DFT results

Formula & Symmetry & System & Functional & Remark & Surface energy [J/m2] & measured \\
\hline
Pt3Ag & R-3m & (11-20) surface, 4.1 Å film & hybrid DFT (HSE06) & doubtful: it includes the strain energy of another functional's geometry & 1.82 & - \\
IrNi5(100) surface & C2/m & 15.0 Å film & hybrid DFT (HSE06) & doubtful: it includes the strain energy of another functional's geometry & 1.25 & - \\
Ti3V2N4 & C2/m & (001) surface, 6.2 Å film & r²SCAN+D3(BJ)-ATM & - & 2.79 & - \\
ScAg2Zn(010) surface & Cmcm & 10.2 Å film & PET-OMat-S (machine-learned potential) & - & 0.92 & - \\
LaInOSe2(100) surface & P4/nmm & 4.1 Å film & PET-MAD-S 1.6 (machine-learned potential) & - & 0.39 & - \\
hcp Al & P63/mmc & (10-11) surface, 10.9 Å film & HSEsol & doubtful: it includes the strain energy of another functional's geometry & 1.02 & Al (fcc, Fm-3m): mean surface energy 1.169 J/m² (polycrystal, ultrasonic measurement) \\
CaRhIrSn2(100) surface & P4/nmm & 8.8 Å film & DFT (PBEsol) & - & 1.10 & - \\
Pt2AgGa2 & P4/mbm & (100) surface, 7.4 Å film & PET-MAD-S 1.6 (machine-learned potential) & - & 1.43 & - \\
IrIn2O6(001) surface & Pnnm & 17.4 Å film & DFT (r2SCAN) & - & 1.52 & - \\
Sc3GaO & P63/mmc & (10-10) surface, 15.8 Å film & DFT (PBEsol) & - & 1.39 & - \\
Ti5WGe2Si2(010) surface & Cmmm & 8.7 Å film & DFT (PBEsol) & - & 1.46 & - \\
WC-type ZrSe(11-20) surface & - & 5.3 Å film & hybrid DFT (HSE06) & doubtful: it includes the strain energy of another functional's geometry & 1.42 & - \\
Y3BiTe2(010) surface & C2/m & 13.0 Å film & r²SCAN+SOC & doubtful: it includes the strain energy of another functional's geometry & 0.74 & - \\
Ta3NbV & C2/m & (100) surface, 13.2 Å film & PET-OMat-S (machine-learned potential) & - & 2.31 & - \\
Pd5Zn2Si(100) surface & Pbam & 8.1 Å film & PET-OMAD-S (machine-learned potential) & - & 1.57 & - \\
NiCu3(11-20) surface & P-6m2 & 3.7 Å film & DFT (PBEsol) & - & 2.13 & - \\
Mn2Pt6Ni & Fmmm & (001) surface, 17.4 Å film & DFT (r2SCAN) & not the ground state & 2.09 & - \\
KSnH(100) surface & Ama2 & 11.7 Å film & DFT (r2SCAN) & - & 0.45 & - \\
perovskite SrIrO3(100) surface & Pnma & 11.2 Å film & DFT (PBEsol) & doubtful: the cells may differ in a second way, such as a distortion that only some of them made, so their differences needn't come from the stated change & 1.23 & - \\
La2O3 & R-3c & (0001) surface, 10.3 Å film & HISS+SOC & doubtful: it includes the strain energy of another functional's geometry & 1.09 & - \\
La2PAs(110) surface & P4/mmm & 6.0 Å film & DFT (PBEsol) & - & 0.66 & - \\
CoPt2(001) surface & I41/amd & 5.7 Å film & DFT (r2SCAN) & - & 2.34 & - \\
MgSc3Fe2 & P4/mmm & (110) surface, 6.6 Å film & PET-OMat-S (machine-learned potential) & - & 1.37 & - \\
CaVGe3(11-20) surface & P63/mmc & 6.1 Å film & hybrid DFT (HSE06) & doubtful: it includes the strain energy of another functional's geometry & 1.36 & - \\
SrMg2O3(010) surface & Immm & 8.3 Å film & DFT (r2SCAN) & - & 1.08 & - \\
MnIr4 & I4/m & (001) surface, 3.8 Å film & DFT (r2SCAN) & not the ground state & 2.78 & - \\
YbPb(110) surface & P4/mmm & 10.0 Å film & r²SCAN+SOC & doubtful: it includes the strain energy of another functional's geometry & 0.62 & - \\
RuTlF6(11-20) surface & R-3m & 3.9 Å film & SevenNet-0 (machine-learned potential) & - & 0.09 & - \\
RhAuGa3 & C2/m & (110) surface, 13.1 Å film & r²SCAN+D3(BJ) & doubtful: the cells may differ in a second way, such as a distortion that only some of them made, so their differences needn't come from the stated change & 1.11 & - \\
Al2BAs3(100) surface & I-4m2 & 7.5 Å film & DFT (LDA) & doubtful: it includes the strain energy of another functional's geometry & 0.87 & - \\
Hf2WIrO8(010) surface & Cmm2 & 10.2 Å film & DFT (LDA) & doubtful: it includes the strain energy of another functional's geometry & 1.01 & - \\
Y3Pt2Ga4(110) surface & C2/m & 7.9 Å film & DFT (PBEsol) & - & 1.35 & - \\